First-principles data

* Si-terminated C49-TiSi2(021) slab (cell edges a < c < b) with adsorbed SiH2: rev-vdW-DF2 shortest bond from adsorbate Si to surface Si 2.28 Å, shortest bond from adsorbate Si to surface Ti 2.73 Å, shortest bond from adsorbate H to surface Ti 1.93 Å, longest Si-H bond length within the adsorbate 1.63 Å
* surface-bound SiH on silicon-terminated tetragonal MoSi2(112): rev-vdW-DF2 (remark: the surface itself rearranges) shortest bond from adsorbate Si to surface Si 2.36 Å, shortest bond from adsorbate Si to surface Mo 2.65 Å, Si-H bond length within the adsorbate 1.50 Å
* SiHI adsorbed on Ni/Si-terminated NiSi(010) (axes b < a < c): rev-vdW-DF2 shortest bond from adsorbate Si to surface Si 2.34 Å, shortest bond from adsorbate I to surface Ni 2.69 Å, Si-H bond length within the adsorbate 1.50 Å, Si-I bond length within the adsorbate 2.57 Å